Computed values

| formula | space group | case | method | remark | E_f [eV] |
|---|---|---|---|---|---|
| Pd7In3 | C2/m | neutral palladium vacancy (site 1 of 4), 30-atom cell, Pd-rich | hybrid DFT (HSE06) | doubtful: it includes the strain energy of another functional's geometry | 1.48 |
| MgZn5S4Se2 | P3m1 | neutral sulfur vacancy (site 2 of 4), 36-atom cell, from the pure elements | MACE-MPA-0 (machine-learned potential) | - | 3.66 |
| cubic CuCr2O4 | - | neutral chromium-on-copper antisite defect, 28-atom cell, from the pure elements | DFT (r2SCAN) | - | -2.32 |
| Hf3ZrC2N2 | C2/m | neutral hafnium vacancy (next to 3 C and 3 N), 32-atom cell, from the pure elements | BLYP | doubtful: it includes the strain energy of another functional's geometry | 3.99 |